Computed values

Crystal & Space group & Case & Functional & Remark & Effective mass of electrons [m₀] \\
\hline
rhombohedral Mg7Se5Te2 & R3m, No. 160 & - & SCAN & - & 0.21 \\
α-WSnO4 & - & +3% [001]/[100] shear strain & GGA-PBEsol & - & 1.54 \\
monoclinic C2H4O2SSe & Pc, No. 7 & P = 1.5 GPa & rVV10 & - & 0.91 \\
hexagonal KLuS2 (potassium lutetium sulfide) & P6_3/mmc, No. 194 & - & TASK & - & 0.55 \\
rhombohedral Be2Zn2STe3 & R3m, No. 160 & - & GGA-PBEsol & - & 0.18 \\
tetragonal Sr4MgO5 & I4/mmm, No. 139 & - & OFR2 & - & 0.59 \\
triclinic Mg4Ge4Te3SSe4 & P1, No. 1 & - & r²SCAN & - & 0.33 \\
monoclinic C5FeO5 & C2/c, No. 15 & P = 2 GPa & HSE06+D3 & doubtful: two programs disagree under rVV10 & 3.33 \\
rhombohedral Si3H12AlN & R3m, No. 160 & - & HSE06 & - & 1.14 \\
tetragonal PbTaNO2 & P4mm, No. 99 & - & r²SCAN & doubtful & 0.56 \\
monoclinic C6H4BrNO & P2_1, No. 4 & - & HLE16 & doubtful & 5.47 \\
monoclinic C4H10N12O8 & C2/c, No. 15 & P = 1.5 GPa & rVV10 & - & 7.56 \\
tetragonal CaZrO3 (calcium zirconium oxide) & P4/mbm, No. 127 & - & LDA & - & 0.53 \\
C14H14Cl2HgN2O & P-1 & at 3 GPa & r²SCAN & - & 2.31 \\
C7H6N4O & P-1 & - & LDA & doubtful & 5.58 \\
Cd3GeS3Te & Amm2 & -1.5% biaxial strain in the (001) plane & r²SCAN & - & 0.41 \\
trigonal ZnSnCl6 & P312, No. 149 & - & r²SCAN & - & 0.31 \\
monoclinic As2STe2 & P2/m, No. 10 & - & PBEsol+D3(BJ) & doubtful: the gap is so narrow that the bands may be inverted & 0.18 \\
MgZn5Se2Te4 & P3m1 & - & GGA-PBEsol & - & 0.10 \\
rhombohedral Al5B2P2As5 & R3m, No. 160 & (0001) biaxial strain, ε = +1% & SCAN & - & 0.28 \\
HSbTe2 & C2/m & - & r2SCAN+D3(BJ) & - & 0.33 \\
rhombohedral BaCaAsBr & R-3m, No. 166 & - & HSE06 & - & 0.62 \\
orthorhombic AgC2N3 (silver dicyanamide) & Pnma, No. 62 & (100) biaxial strain, ε = +2.4% & r²SCAN & - & 0.83 \\
YbCl2 & P-3m1 & - & TM & - & 0.40 \\
C3H12InN & R3m & at 3 GPa & PBEsol+D3(BJ)+SOC & doubtful & 2.12 \\
rhombohedral Ag3AuS2 & R32, No. 155 & - & HSE12s & - & 0.42 \\
cubic C4H12Br4FeN & F-43m, No. 216 & - & rVV10 & doubtful & 8.36 \\
triclinic CH3F2NOS & P-1, No. 2 & - & LDA & - & 1.87 \\
K2NiF4-type calcium orthogermanate & - & (001) biaxial strain, ε = -1.5% & TASK & - & 0.49 \\
triclinic PdS2Br6 & P-1, No. 2 & in the PdSe2Br6 lattice & rSCAN & - & 1.75 \\
rhombohedral LiSc2BiO6 & R3, No. 146 & - & r2SCAN+rVV10+SOC & - & 0.77 \\
monoclinic CuBS2 & P2_1, No. 4 & +0.75% [001] uniaxial strain & GGA-PBEsol & - & 0.76 \\